DFT results

## an extra La atom in amorphous silicon oxycarbide with 9% C and no H, charge +1, mean over cells' lowest sites
r2SCAN meta-GGA results
remark: the glass is a bond-switching model
Bader partial charge of lanthanum: 2.12 e
total spin moment of the cell: 0 μ_B

## interstitial La in amorphous La$_2$O$_3$, charge state +3, averaged over cells
r2SCAN meta-GGA results
remark: a learned potential made the glass
Bader charge of lanthanum (La) at the beginning of the diffusion hop: 2.07 e
total spin magnetic moment at the initial NEB endpoint: 0 μ_B
shortest interatomic distance to La in the initial state of migration: 2.34 Å
E$_{strain}$(IS) of the amorphous host, migration: 4.15 eV

## hexagonal lanthanum(III) oxide (No. 164), fluorine replacing oxygen, defect charge +1, at the O position coordinated by 6 lanthanum atoms at 2.73 Å
r2SCAN meta-GGA results
q$_{Bader}$(La) averaged over 6 atoms 2.8 Å from the defect center: 2.09 e
q$_{Bader}$(O) averaged over 6 atoms 3.1 Å from the defect center: -1.37 e
q$_{Bader}$(O) averaged over 3 atoms 3.9 Å from the defect center: -1.44 e
q$_{Bader}$(O) averaged over 6 atoms 5.1 Å from the defect center: -1.36 e

## single La impurity in organosilicate low-k glass (SiCOH) with one methyl group for each three Si, total cell charge 0, mean over cells of the lowest-energy site
r2SCAN meta-GGA results
remark: the glass is a bond-switching model
Bader partial charge of lanthanum: 2.06 e
total spin moment of the cell: 1 μ_B

## amorphous BN (sp²-bonded) containing one interstitial La atom, charge state +1, averaged over cells
r2SCAN meta-GGA results
remark: the glass is a bond-switching model; charge or spin leaves the guest in some cells
Bader charge of La at the transition state of migration: 1.90 e
M$_{tot}$ (migration transition state): 0 μ_B
distance from La to its nearest atom at the transition state of migration: 2.48 Å
deformation energy of the glass at the diffusion transition state: 2.73 eV

## interstitial La in amorphous Al$_2$SiO$_5$, total cell charge +3, mean over cells of the lowest-energy site
r2SCAN meta-GGA results
remark: a learned potential made the glass
Bader partial charge of lanthanum: 2.25 e
total spin moment of the cell: 0 μ_B

## La substituting for Ta in amorphous Ta$_{50}$Si$_{20}$N$_{30}$, mean across local environments, one per site
r2SCAN meta-GGA results
remark: a learned potential made the glass
Bader partial charge of lanthanum: 1.26 e
QTAIM atomic volume of La: 18.7 Å^3
magnetic moment per La atom: 0.0 μ_B
shortest La–X distance (X = any atom): 2.41 Å

## interstitial La in amorphous LaAlO$_3$, total cell charge +3, mean over cells of the lowest-energy site
r2SCAN meta-GGA results
remark: a learned potential made the glass
Bader partial charge of lanthanum: 2.13 e
total spin moment of the cell: 0 μ_B